First-principles data

| crystal | symmetry | case | functional | remark | result |
|---|---|---|---|---|---|
| manganese dioxide | Pnnm, No. 58 | neutral Li in an interstitial position, 24-atom cell | r2SCAN | - | density of states within about 0.4 eV of the Fermi energy 0.159 states/eV per atom; net spin magnetization integrated over the cell 0.049 μB; largest atomic spin magnetic moment 2.693 μB |
| FeCa2O3Br | P4/nmm, No. 129 | - | BEEF-vdW | not the ground state | density of states within about 0.4 eV of the Fermi energy 0.372 states/eV per atom; largest atomic spin magnetic moment 3.520 μB |
| Al6Ni3Pt2Ir | P4mm, No. 99 | neutral missing Ni atom (next to 8 Al), 48-atom cell | PBEsol | - | density of states within about 0.4 eV of the Fermi energy 0.373 states/eV per atom |
| In6Mg6Sr | C2/m, No. 12 | neutral missing Mg atom (site 2 of 3), 26-atom cell | TM | - | density of states within about 0.4 eV of the Fermi energy 0.436 states/eV per atom |
| InAg6SrBa | P3m1, No. 156 | - | PBEsol+SOC | - | density of states within about 0.4 eV of the Fermi energy 0.428 states/eV per atom |
| MgLa4Zn | P4/mmm | neutral Mg-on-Zn antisite, 24-atom cell | r2SCAN+SOC | - | density of states within about 0.4 eV of the Fermi energy 1.139 states/eV per atom |
| CoTa | P63/mmc, No. 194 | - | HSE06 | - | density of states within about 0.4 eV of the Fermi energy 0.851 states/eV per atom |
| W2Nb2CN3 | P3m1, No. 156 | Ti-for-Nb substitution (site 1 of 4), 25% Ti | M11-L | - | density of states within about 0.4 eV of the Fermi energy 0.237 states/eV per atom |
| Ti3TaSi2Ge2 | Pmm2, No. 25 | Nb-for-Ta substitution, 1 in 4 | PBEsol | - | density of states within about 0.4 eV of the Fermi energy 0.583 states/eV per atom |
| ZnCu2GeS2Te2 | Fmm2, No. 42 | Si-for-Ge substitution, 1 in 4 | r2SCAN | - | density of states within about 0.4 eV of the Fermi energy 0.105 states/eV per atom |
| Fe2LaSi | R3m, No. 160 | - | PBEsol | - | density of states within about 0.4 eV of the Fermi energy 0.906 states/eV per atom; spin polarization near the Fermi level 6.79 %; largest atomic spin magnetic moment 1.081 μB |
| LaTi2O6 | I-42m | Sr substituting for La, 1 in 4 | LDA | - | density of states within about 0.4 eV of the Fermi energy 0.495 states/eV per atom |
| Au3GaAl2 | P21/m | - | SCAN+rVV10 | - | density of states within about 0.4 eV of the Fermi energy 0.258 states/eV per atom |
| D019 SnTi3 | P63/mmc, No. 194 | Cd-for-Sn substitution, 1 in 6 | PBEsol | - | density of states within about 0.4 eV of the Fermi energy 1.192 states/eV per atom |
| VTa3Hf2C6 | P3m1, No. 156 | - | LDA | - | density of states within about 0.4 eV of the Fermi energy 0.311 states/eV per atom |
| Sr5Ag2In | Fmmm | Na substituting for Sr (9-fold site), 1 in 20 | PBEsol | - | density of states within about 0.4 eV of the Fermi energy 0.745 states/eV per atom |
| GaCoFe2C | P2/m, No. 10 | - | HSE12s | doubtful: the cell isn't fully relaxed | density of states within about 0.4 eV of the Fermi energy 0.217 states/eV per atom; spin polarization near the Fermi level -46.96 %; largest atomic spin magnetic moment 3.157 μB |
| RhW3B3 | Cmcm, No. 63 | neutral missing B atom (next to 1 B), 42-atom cell | r2SCAN | - | density of states within about 0.4 eV of the Fermi energy 0.420 states/eV per atom |
| Ag5Au5Ba2 | Pmmm, No. 47 | neutral missing Ag atom (next to 3 Ag and 5 Au), 24-atom cell | PBEsol | - | density of states within about 0.4 eV of the Fermi energy 0.385 states/eV per atom |
| LaGe3 | R-3m, No. 166 | - | LDA (VWN) | - | density of states within about 0.4 eV of the Fermi energy 0.446 states/eV per atom |
| Co9IrRu4 | P3m1, No. 156 | Mn-for-Co substitution (site 2 of 9), 11.1% Mn | PBEsol | - | density of states within about 0.4 eV of the Fermi energy 1.165 states/eV per atom; spin polarization near the Fermi level -7.92 %; largest atomic spin magnetic moment 1.675 μB |
| ordered Ta0.75Nb0.25Mo | P4/mmm, No. 123 | Ti-for-Nb substitution, 1 in 4 | HSE06 | - | density of states within about 0.4 eV of the Fermi energy 0.683 states/eV per atom |
| MgCo6P4 | P-6m2 | Sb substituting for P (9-fold site), 1 in 12 | r2SCAN | - | density of states within about 0.4 eV of the Fermi energy 0.587 states/eV per atom |
| CdCuPt2Sc4 | C2/m, No. 12 | - | rev-vdW-DF2 | - | density of states within about 0.4 eV of the Fermi energy 0.696 states/eV per atom |